1. diamond cubic Si (Fd-3m), interstitial C next to interstitial C, charge -1, C2h symmetry, local vibrational mode: the highest of 5, shared by the defect's C and C: r2SCAN meta-GGA modal KE fraction on the defect C with the smaller d_min(C–Si) 0.65, modal KE fraction on the defect C with the larger d_min(C–Si) 0.23, kinetic energy distribution (KED) fraction for one silicon atom 1.76 Å from the defect's carbon 0.06, kinetic energy distribution (KED) fraction for one silicon atom 1.79 Å from the defect's carbon 0.02, angle of the motion from a ⟨111⟩ direction (for the defect's C with the shorter distance to its nearest Si) 15 degrees
2. monoclinic HfO2, Si_Hf–Sn_Hf pair, charge -2, C1 symmetry, local vibrational mode: the highest of 3, mainly a stretch of O-Si: r2SCAN meta-GGA (remark: the structure may be metastable in r2SCAN) modal KE fraction (O neighbour, 1.63 Å from defect Si) 0.72, fraction of the mode's kinetic energy localized on the defect's Si atom 0.16, modal KE fraction (O neighbour, 1.65 Å from defect Si) 0.06
3. alpha-quartz SiO2 (No. 154), C_Si–N_O pair, charge -1, C1 symmetry, local vibrational mode: the 2nd highest of 4, in a phonon gap: r2SCAN meta-GGA (remark: the structure may be metastable in r2SCAN) fraction of the mode's kinetic energy localized on the defect's C atom 0.34, kinetic energy distribution (KED) fraction for one silicon atom 1.63 Å from the defect's nitrogen 0.18, fraction of the mode's kinetic energy localized on the defect's N atom 0.16, modal KE fraction (O neighbour, 1.45 Å from defect C) 0.06, modal KE fraction (O neighbour, 1.46 Å from defect C) 0.05, modal KE fraction (O neighbour, 1.49 Å from defect C) 0.03
4. 4H-SiC (No. 186), N_i–N_i pair, 4H polytype, charge 0, C1 symmetry, local vibrational mode: the 4th highest of 5 found about its light atoms: r2SCAN meta-GGA (remark: may lie within the host's longitudinal optical band) kinetic energy distribution (KED) fraction for one carbon atom 1.46 Å from the defect's nitrogen 0.03
5. wurtzite GaN, Li_Ga–Li_i pair, charge -1, Cs symmetry, local vibrational mode: the 9th highest of 9 found about its light atoms, in a phonon gap: r2SCAN meta-GGA (remark: further local modes may be missing) modal KE fraction on the defect Li with the larger d_min(Li–N) 0.24, squared amplitude of the normalized mass-weighted eigenvector on a nearby Ga atom (larger value of 2 such atoms) 0.07, modal KE fraction (nearby Ga, lower value of 2) 0.07, modal KE fraction on the defect Li with the smaller d_min(Li–N) 0.06, kinetic energy distribution (KED) fraction for one gallium atom 2.32 Å from the defect's lithium 0.05, kinetic energy distribution (KED) fraction for one gallium atom 2.54 Å from the defect's lithium 0.05